Calculated properties

| Compound | Space group | Method | Result |
|---|---|---|---|
| Sr2Ni6B | Fm-3m | r²SCAN | Sr 4d partial density of states at the Fermi level per eV per Sr atom 0.11; Ni 3d partial density of states at the Fermi level per eV per Ni atom 0.44; B 2p partial density of states at the Fermi level per eV per B atom 0.12 |
| Mg3Hf2Zr2 | Cmmm | r²SCAN | Hf 5d partial density of states at the Fermi level per eV per Hf atom 0.50; Zr 4d partial density of states at the Fermi level per eV per Zr atom 0.45 |
| EuAu2Cl8 | I422 | r²SCAN+rVV10 | Eu 5d partial density of states at the Fermi level per eV per Eu atom 0.084; Eu 4f partial density of states at the Fermi level per eV per Eu atom 4.40; Au 5d partial density of states at the Fermi level per eV per Au atom 0.26; Cl 3p partial density of states at the Fermi level per eV per Cl atom 0.12 |
| monoclinic Ba6As2PTe | P21/c, No. 14 | r²SCAN+rVV10 | Ba 5d partial density of states at the Fermi level per eV per Ba atom 0.35; As 4s partial density of states at the Fermi level per eV per As atom 0.009; As 4p partial density of states at the Fermi level per eV per As atom 0.070; P 3p partial density of states at the Fermi level per eV per P atom 0.094; Te 5s partial density of states at the Fermi level per eV per Te atom 0.011; Te 5p partial density of states at the Fermi level per eV per Te atom 0.062 |
| orthorhombic Sn6CoSc2 | Cmmm, No. 65 | r²SCAN | Sc 3d partial density of states at the Fermi level per eV per Sc atom 0.65; Co 3d partial density of states at the Fermi level per eV per Co atom 0.70; Sn 5s partial density of states at the Fermi level per eV per Sn atom 0.038; Sn 5p partial density of states at the Fermi level per eV per Sn atom 0.25 |
| monoclinic ordered Ag2Te0.5Se0.5 | C2/c, No. 15 | r²SCAN | Ag 4d partial density of states at the Fermi level per eV per Ag atom 0.009; Te 5s partial density of states at the Fermi level per eV per Te atom 0.002; Te 5p partial density of states at the Fermi level per eV per Te atom 0.066; Se 4p partial density of states at the Fermi level per eV per Se atom 0.032 |
| monoclinic Ir2Sr2Ge2B | C2/m, No. 12 | r²SCAN | Sr 4d partial density of states at the Fermi level per eV per Sr atom 0.25; Ir 5d partial density of states at the Fermi level per eV per Ir atom 0.30; Ge 4s partial density of states at the Fermi level per eV per Ge atom 0.024; Ge 4p partial density of states at the Fermi level per eV per Ge atom 0.30; B 2p partial density of states at the Fermi level per eV per B atom 0.13 |
| orthorhombic YLa3Se4 | Cmmm, No. 65 | r²SCAN+rVV10 | La 5d partial density of states at the Fermi level per eV per La atom 0.85; La 4f partial density of states at the Fermi level per eV per La atom 0.22; Y 4d partial density of states at the Fermi level per eV per Y atom 0.77; Se 4p partial density of states at the Fermi level per eV per Se atom 0.069 |
| cubic Mn13Tb10C18 | I-43m, No. 217 | r²SCAN | Tb 5d partial density of states at the Fermi level per eV per Tb atom 0.071; Mn 3d partial density of states at the Fermi level per eV per Mn atom 0.18; C 2p partial density of states at the Fermi level per eV per C atom 0.042 |
| rhombohedral AgPt2Sr4 | R-3m, No. 166 | r²SCAN | Sr 4d partial density of states at the Fermi level per eV per Sr atom 0.66; Pt 5d partial density of states at the Fermi level per eV per Pt atom 0.13; Ag 4d partial density of states at the Fermi level per eV per Ag atom 0.011 |
| Y8Al3Ge9 | C2/m | r²SCAN | Y 4d partial density of states at the Fermi level per eV per Y atom 0.66; Al 3p partial density of states at the Fermi level per eV per Al atom 0.17; Ge 4s partial density of states at the Fermi level per eV per Ge atom 0.030; Ge 4p partial density of states at the Fermi level per eV per Ge atom 0.21 |
| orthorhombic AuCuBa2 | Pmc21, No. 26 | r²SCAN | Ba 5d partial density of states at the Fermi level per eV per Ba atom 0.81; Cu 3d partial density of states at the Fermi level per eV per Cu atom 0.049; Au 5d partial density of states at the Fermi level per eV per Au atom 0.040 |
| tetragonal In8Pd4La | I4/mmm, No. 139 | r²SCAN | La 5d partial density of states at the Fermi level per eV per La atom 0.68; La 4f partial density of states at the Fermi level per eV per La atom 0.090; Pd 4d partial density of states at the Fermi level per eV per Pd atom 0.23; In 5s partial density of states at the Fermi level per eV per In atom 0.069; In 5p partial density of states at the Fermi level per eV per In atom 0.21 |
| orthorhombic Al2CuCa2 | Immm, No. 71 | r²SCAN | Ca 3d partial density of states at the Fermi level per eV per Ca atom 0.48; Cu 3d partial density of states at the Fermi level per eV per Cu atom 0.069; Al 3p partial density of states at the Fermi level per eV per Al atom 0.39 |
| hexagonal Cr2AsSe | P-6m2, No. 187 | r²SCAN | Cr 3d partial density of states at the Fermi level per eV per Cr atom 0.25; As 4s partial density of states at the Fermi level per eV per As atom 0.033; As 4p partial density of states at the Fermi level per eV per As atom 0.11; Se 4p partial density of states at the Fermi level per eV per Se atom 0.16 |
| hexagonal Mn3Hf3Ge2Si | P-62m, No. 189 | r²SCAN | Hf 5d partial density of states at the Fermi level per eV per Hf atom 0.47; Mn 3d partial density of states at the Fermi level per eV per Mn atom 0.37; Ge 4s partial density of states at the Fermi level per eV per Ge atom 0.006; Ge 4p partial density of states at the Fermi level per eV per Ge atom 0.095; Si 3p partial density of states at the Fermi level per eV per Si atom 0.36 |
| tetragonal La5P4S | I4/mmm, No. 139 | r²SCAN+rVV10 | La 5d partial density of states at the Fermi level per eV per La atom 0.31; La 4f partial density of states at the Fermi level per eV per La atom 0.040; P 3p partial density of states at the Fermi level per eV per P atom 0.054; S 3p partial density of states at the Fermi level per eV per S atom 0.031 |
| La2AgAu6 | P-3m1 | r²SCAN | La 5d partial density of states at the Fermi level per eV per La atom 0.84; La 4f partial density of states at the Fermi level per eV per La atom 0.095; Ag 4d partial density of states at the Fermi level per eV per Ag atom 0.052; Au 5d partial density of states at the Fermi level per eV per Au atom 0.057 |
| MgZn2-type Mg2Dy | - | r²SCAN | Dy 5d partial density of states at the Fermi level per eV per Dy atom 1.75 |
| trigonal Pd12La2Si7 | P-3, No. 147 | r²SCAN | La 5d partial density of states at the Fermi level per eV per La atom 0.65; La 4f partial density of states at the Fermi level per eV per La atom 0.061; Pd 4d partial density of states at the Fermi level per eV per Pd atom 0.19; Si 3p partial density of states at the Fermi level per eV per Si atom 0.35 |
| monoclinic Ra4SbBr4 | C2/m, No. 12 | r²SCAN+rVV10 | Ra 6d partial density of states at the Fermi level per eV per Ra atom 0.78; Sb 5s partial density of states at the Fermi level per eV per Sb atom 0.025; Sb 5p partial density of states at the Fermi level per eV per Sb atom 0.041; Br 4p partial density of states at the Fermi level per eV per Br atom 0.030 |
| HfSiS | P4/nmm | r²SCAN | Hf 5d partial density of states at the Fermi level per eV per Hf atom 0.22; Si 3p partial density of states at the Fermi level per eV per Si atom 0.054; S 3p partial density of states at the Fermi level per eV per S atom 0.032 |
| BaAg4Al9 | I4/mcm | r²SCAN | Ba 5d partial density of states at the Fermi level per eV per Ba atom 0.42; Ag 4d partial density of states at the Fermi level per eV per Ag atom 0.095; Al 3p partial density of states at the Fermi level per eV per Al atom 0.26 |
| cubic HfAg3Te4 | P-43m, No. 215 | r²SCAN+rVV10 | Ag 4d partial density of states at the Fermi level per eV per Ag atom 0.41; Hf 5d partial density of states at the Fermi level per eV per Hf atom 0.76; Te 5s partial density of states at the Fermi level per eV per Te atom 0.005; Te 5p partial density of states at the Fermi level per eV per Te atom 1.35 |
| monoclinic Al3Mn4Ti2C3 | C2/c, No. 15 | r²SCAN | Ti 3d partial density of states at the Fermi level per eV per Ti atom 0.56; Mn 3d partial density of states at the Fermi level per eV per Mn atom 0.69; Al 3p partial density of states at the Fermi level per eV per Al atom 0.12; C 2p partial density of states at the Fermi level per eV per C atom 0.11 |
| monoclinic PtPd4Nb2 | C2/m, No. 12 | r²SCAN | Nb 4d partial density of states at the Fermi level per eV per Nb atom 1.43; Pd 4d partial density of states at the Fermi level per eV per Pd atom 0.31; Pt 5d partial density of states at the Fermi level per eV per Pt atom 0.36 |
| orthorhombic In11Ni6Pr5 | Cmmm, No. 65 | r²SCAN | Pr 5d partial density of states at the Fermi level per eV per Pr atom 0.44; Ni 3d partial density of states at the Fermi level per eV per Ni atom 0.46; In 5s partial density of states at the Fermi level per eV per In atom 0.031; In 5p partial density of states at the Fermi level per eV per In atom 0.19 |
| monoclinic Ba6Se3I2 | C2/m, No. 12 | r²SCAN+rVV10 | Ba 5d partial density of states at the Fermi level per eV per Ba atom 0.83; Se 4p partial density of states at the Fermi level per eV per Se atom 0.032; I 5p partial density of states at the Fermi level per eV per I atom 0.032 |
| trigonal NiAg2Rb3Br9 | P-3m1, No. 164 | r²SCAN+U+rVV10 | Ag 4d partial density of states at the Fermi level per eV per Ag atom 0.46; Ni 3d partial density of states at the Fermi level per eV per Ni atom 0.12; Br 4p partial density of states at the Fermi level per eV per Br atom 0.28 |
| La4AsS3 | I4/mmm | r²SCAN+rVV10 | La 5d partial density of states at the Fermi level per eV per La atom 0.70; La 4f partial density of states at the Fermi level per eV per La atom 0.16; As 4s partial density of states at the Fermi level per eV per As atom 0.003; As 4p partial density of states at the Fermi level per eV per As atom 0.11; S 3p partial density of states at the Fermi level per eV per S atom 0.055 |
| orthorhombic ordered W0.25Mo0.75 | Immm, No. 71 | r²SCAN | W 5d partial density of states at the Fermi level per eV per W atom 0.34; Mo 4d partial density of states at the Fermi level per eV per Mo atom 0.46 |
| Zr2Co2Ni | C2/c | r²SCAN | Zr 4d partial density of states at the Fermi level per eV per Zr atom 0.82; Co 3d partial density of states at the Fermi level per eV per Co atom 0.63; Ni 3d partial density of states at the Fermi level per eV per Ni atom 0.71 |